Crystal	Symmetry	Case	Functional	Result
rhombohedral C60 polymer (carbon)	-	substitutional aluminum (AlC)	r²SCAN+rVV10, against HSE06's band edges	defect's acceptor level, above the valence-band top 0.99 eV; defect's deepest level, from the nearer band edge 0.33 eV
Cu2MgGeTe4	I-42m	-	DD-r²SCANH with spin-orbit coupling	excess of the least direct gap over the band gap by DD-r2SCANH 0.01 eV
orthorhombic perovskite PZO	Pbam, #55	interstitial carbon atom (C_i)	r2SCAN	binding energy of one added C atom -4.61 eV; volume that one added C atom takes up 10.2 Å³; change of the cell's net moment with one C atom added 0.00 μB
La2Sc2O	P4/mmm, #123	-	r²SCAN+rVV10	bulk modulus 63 GPa